Calculated properties

formula & system & theory & remark & result \\
\hline
a Si dangling bond (backed by three C) with added SH near the interface of Al2O3 on 4H-SiC(0001) & 0.9 Å into the 4H-SiC from interface 1, the Si face, (0001), of 4H-SiC against Al2O3 & TASK & one site in one model; a lower structure may be missing; the passivant also bonds to other atoms; the passivant doesn't stay bonded at the defect; the defect moves or rebonds away from this site; a nearby site is lower; a lower state of another sort isn't counted; its depth differs with its charge; the same calculation in HSE06 missed its lab check & position of the +2/0 charge transition level relative to the valence-band maximum of 4H-SiC 0.09 eV \\
an O vacancy with added 2 F near the interface of SiO2 on the polar faces of 4H-SiC & 0.7 Å into the amorphous SiO2 from interface 2, the C face, (000-1), of 4H-SiC against SiO2 & DFT-HSE06 & one site in one model; a metastable level; its depth differs with its charge; this method missed its lab check & position of the 0/-1 charge transition level relative to the valence-band maximum of 4H-SiC 2.69 eV; position of the -1/-2 charge transition level relative to the valence-band maximum of 4H-SiC 2.49 eV \\